Calculations on the etch step (*O)Si(OH)3 + H3PO4(g) → *OH + Si(OH)3(OPO(OH)2)(g) (H3PO4 breaking the last Si-O back bond; once the site has reacted with 1 H2O) on hydroxylated α-quartz SiO$_2$(0001) (9.7 geminal silanols/nm²) (lateral cell size: 1.44 nm²) with HSE06-D3(BJ)//r2SCAN+rVV10 yield a calculated gap of the thin slab with its surface states (before the step) of 7.48 eV, a highest occupied level of the slab (before the step, relative to vacuum) of -8.87 eV, a lowest unoccupied level of the slab (before the step, relative to vacuum) of -1.38 eV, a calculated gap of the thin slab with its surface states (at the transition state) of 7.35 eV, a calculated gap of the thin slab with its surface states (after the step, with any gaseous product gone) of 7.41 eV and a highest occupied level of the slab (after the step, with any gaseous product gone, relative to vacuum) of -9.07 eV.

With HSE06-D3(BJ)//r2SCAN+rVV10, we obtain for the etch step (*Si)(*SiH)2SiF + HCl(g) → (*Si)(*SiH)SiClF + *SiH2 (HCl breaking the Si-Si chain bond) on hydrogen-terminated silicon (110) with one Si-H bond per top-layer atom (lateral cell size: 1.25 nm²) (remark: its k-points omit Γ, so the gap may be too wide) a calculated gap of the thin slab with its surface states (before the step) of 2.51 eV, a highest occupied level of the slab (before the step, relative to vacuum) of -5.69 eV, a lowest unoccupied level of the slab (before the step, relative to vacuum) of -3.18 eV, a calculated gap of the thin slab with its surface states (at the transition state) of 2.43 eV and a calculated gap of the thin slab with its surface states (with the products adsorbed) of 2.49 eV.

Calculations on the reaction GeCl2(g) + H* → GeHCl2* (insertion in a surface bond) at a surface Ge atom next to Si on H-passivated Si(001)-2×1 (computational cell spanning 2.36 nm^2) with HSE06-D3(BJ)//r2SCAN+rVV10 (remark: its k-points omit Γ, so the gap may be too wide) yield a calculated gap of the thin slab with its surface states (before the step) of 2.41 eV, a highest occupied level of the slab (before the step, relative to vacuum) of -5.62 eV, a lowest unoccupied level of the slab (before the step, relative to vacuum) of -3.20 eV, a calculated gap of the thin slab with its surface states (at the transition state) of 1.90 eV and a calculated gap of the thin slab with its surface states (with the products adsorbed) of 2.41 eV.

Calculations on the reaction O-H* + Hf(NEtMe)4 → O-Hf(NEtMe)3* + HNEtMe (first ligand exchange) on hydroxylated monoclinic ZrO2(001), with 7.5 bridging OH per nm² (computational cell spanning 1.07 nm^2) with HSE06-D3(BJ)//r2SCAN+rVV10 (remark: crowded by its periodic images) yield a calculated gap of the thin slab with its surface states (at the transition state) of 3.58 eV.

With HSE06-D3(BJ)//r2SCAN+rVV10, we obtain for the reaction InCH3(g) → InCH3* (adsorption of a growth species) on clean GaP(001)-2×4 with mixed dimers (computational cell spanning 2.36 nm^2) (remark: a bond of the slab itself opens; its k-points omit Γ, so the gap may be too wide) a calculated gap of the thin slab with its surface states (before adsorption) of 1.94 eV, a highest occupied level of the slab (before adsorption, relative to vacuum) of -5.05 eV, a lowest unoccupied level of the slab (before adsorption, relative to vacuum) of -3.11 eV, a calculated gap of the thin slab with its surface states (with the molecule adsorbed) of 1.79 eV, a highest occupied level of the slab (with the molecule adsorbed, relative to vacuum) of -4.92 eV and a lowest unoccupied level of the slab (with the molecule adsorbed, relative to vacuum) of -3.13 eV.

Calculations on the reaction NH3(g) → NH2* + H* (dissociative adsorption; NH2 goes to the Al rest atom and H to the Al adatom) at an adatom and the nearest rest atom (bare Al and bare Al) on clean AlN(0001)-2×2 with Al adatoms (1.00 nm² cell) with HSE06-D3(BJ)//r2SCAN+rVV10 (remark: its k-points omit Γ, so the gap may be too wide) yield a calculated gap of the thin slab with its surface states (before the step) of 1.88 eV, a highest occupied level of the slab (before the step, relative to vacuum) of -4.66 eV, a lowest unoccupied level of the slab (before the step, relative to vacuum) of -2.78 eV, a calculated gap of the thin slab with its surface states (at the transition state) of 1.81 eV and a calculated gap of the thin slab with its surface states (with the products adsorbed) of 1.64 eV.

Calculations on the etch step (*N)SiF3 + H(g) → *NH + SiF3(g) (H• breaking the last Si-N back bond, from the N side; once the site has reacted with 2 HF) on amorphous Si$_3$N$_4$ with 4.3 × 10¹⁴ F/cm² and 4.3 × 10¹⁴ NH/cm² (at a site with one Si that starts bonded to F at 1.57, F at 1.58, F at 1.58 and N at 1.67 Å, whose 1.67 Å bond breaks, 1.16 nm² cell) with HSE06-D3(BJ)//r2SCAN+rVV10 (remark: one patch of a glass that a learned potential made; one site of one small amorphous model; the surface is metastable, as it has a lower form) yield a calculated gap of the thin slab with its surface states (before the step) of 5.08 eV, a highest occupied level of the slab (before the step, relative to vacuum) of -6.86 eV, a lowest unoccupied level of the slab (before the step, relative to vacuum) of -1.79 eV and a calculated gap of the thin slab with its surface states (at the transition state) of 2.77 eV.

Calculations on the etch step (*Ge)2GeF2 + HF(g) + H2O(g) → (*Ge)GeF3 + *GeH + H2O(g) (HF breaking the Ge-Ge back bond, with H2O as the proton's relay; once the site has reacted with 1 HF) on H-Ge(100) surface (2×1, 1 H on each dimer atom) (lateral cell size: 1.28 nm²) with r2SCAN+rVV10 (remark: its k-points omit Γ, so the gap may be too wide) yield a calculated gap of the thin slab with its surface states (before the step) of 1.47 eV, a calculated gap of the thin slab with its surface states (at the transition state) of 1.33 eV and a calculated gap of the thin slab with its surface states (after the step, with any gaseous product gone) of 1.48 eV.

Calculations on the etch step (*C)3SiH + H(g) → (*C)2SiH2 + *C• (H• breaking the Si-C back bond, from the Si side) on 4H-SiC(0001) with a single hydrogen atom chemisorbed on each first-layer Si atom (lateral cell size: 0.98 nm²) with HSE06-D3(BJ)//r2SCAN+rVV10 (remark: on the hexagonally stacked one of this polytype's two terraces) yield a calculated gap of the thin slab with its surface states (before the step) of 3.44 eV, a highest occupied level of the slab (before the step, relative to vacuum) of -6.51 eV, a lowest unoccupied level of the slab (before the step, relative to vacuum) of -3.07 eV, a calculated gap of the thin slab with its surface states (at the transition state) of 1.57 eV and a calculated gap of the thin slab with its surface states (with the products adsorbed) of 2.01 eV.

With HSE06-D3(BJ)//r2SCAN+rVV10, we obtain for the reaction O-H* + AlCl3 → O-AlCl2* + HCl (first ligand exchange) on hydroxylated monoclinic HfO2(-111), with 2.3 terminal OH and 2.3 bridging OH per nm² (computational cell spanning 1.31 nm^2) a calculated gap of the thin slab with its surface states (before the step) of 5.93 eV, a highest occupied level of the slab (before the step, relative to vacuum) of -7.75 eV and a lowest unoccupied level of the slab (before the step, relative to vacuum) of -1.82 eV.

With HSE06-D3(BJ)//r2SCAN+rVV10, we obtain for the etch step *AlF2 + *O + HF(g) + HF(g) → *AlF2-F + *O-H + HF(g) (HF splitting its H-F bond over AlF2 and O, with a second HF as the proton's relay) on a-Al$_2$O$_3$ with F at an areal density of 7.2 × 10¹⁴ cm⁻² (site with one Al initially bonded to two F (1.65, 1.72 Å) and two O (1.79, 1.82 Å), cell area 1.11 nm²) (remark: one patch of a glass that a learned potential made; one site of one small amorphous model; the surface is metastable, as it has a lower form) a calculated gap of the thin slab with its surface states (before the step) of 5.53 eV, a highest occupied level of the slab (before the step, relative to vacuum) of -9.30 eV, a lowest unoccupied level of the slab (before the step, relative to vacuum) of -3.77 eV and a calculated gap of the thin slab with its surface states (at the transition state) of 5.49 eV.

With r2SCAN+rVV10, we obtain for the etch step (*N)2(*NCl)GaCl → the surface without it + GaCl(g) (GaCl leaving; once the site has reacted with 1 Cl2) on pristine GaN(10$\bar{1}$0) (lateral cell size: 0.99 nm²) a calculated gap of the thin slab with its surface states (before the step) of 1.96 eV and a calculated gap of the thin slab with its surface states (after the step, with any gaseous product gone) of 0.42 eV.